We ran DFT-r2SCAN on trigonal intermetallic CaY$_2$ (P$\bar{3}$m1, #164) and found that its volume is 36.2 Å³/atom.

We ran r2SCAN+rVV10 on K2HgI3Br (Ama2) and found that its volume is 39.5 Å³/atom.

When orthorhombic intermetallic La$_{11}$Pd$_4$Ga$_9$ (Cmmm, #65) is calculated with DFT-r2SCAN, the volume is 25.2 Å³/atom.

We ran r2SCAN+rVV10 on trigonal Pb$_5$Bi$_2$Te$_2$Se$_6$ (P$\bar{3}$m1, #164) and found that its volume is 30.3 Å³/atom.

We ran DFT-r2SCAN on tetragonal intermetallic BaIrZnGa$_2$ (P4/mmm, #123) and found that its volume is 22.8 Å³/atom.

When cubic intermetallic Co$_4$RhIr (F$\bar{4}$3m, #216) is calculated with DFT-r2SCAN, the volume is 12.0 Å³/atom.

We ran DFT-r2SCAN on ScMg3Ag (Pnma) and found that its volume is 21.4 Å³/atom.

When CsCoRuF6 (P-1) is calculated with r2SCAN+U, the volume is 16.1 Å³/atom.